Within HSE06+SOC, Y6Ge3S14 [P3, trigonal] is found to have a undoped conductivity over relaxation time (900 K) of 5.4e-05 ×10¹⁸ per Ω m s.
The 197Au Mössbauer spectrum of YAuZn4 [P-6m2] was studied in r2SCAN, where its quadrupole splitting (Au) equals -1.53 mm/s, its field gradient Vzz (Au) equals -14.4 ×10²¹ V/m² and its field gradient's asymmetry (Au) equals 0.00.
La2Ni3IrGe4 [P-4m2, tetragonal] was studied in r2SCAN, where its Curie temperature equals 95 K.
Au2AgIn [Pmmn, orthorhombic] was studied in r2SCAN, where its field gradient Vzz (Au) equals 1.32 ×10²¹ V/m², its field gradient's asymmetry (Au) equals 0.54, its quadrupole coupling size (Au) equals 17.4 MHz and its highest NQR line (Au) equals 9.12 MHz.
BiGa2S4 [P4/nnc, tetragonal] was studied in r2SCAN+SOC, where its undoped Seebeck coefficient with scattering by density of states (900 K) equals 175 μV/K.
A disordered solid solution of GdxY1−xTaO4 (x = 0.125) [C2/c, monoclinic] was studied in r2SCAN, where its net spin moment equals 0.00 μB/atom.
nickel gallium sulfide [C2, monoclinic] was studied in r2SCAN, where its mean electron effective mass equals 2.80 m_e.
Within r2SCAN+SOC, CaV2O4 [C2221, orthorhombic] is found to have an orbital moments (spins along [1 −3 0], V) of -0.023 μB.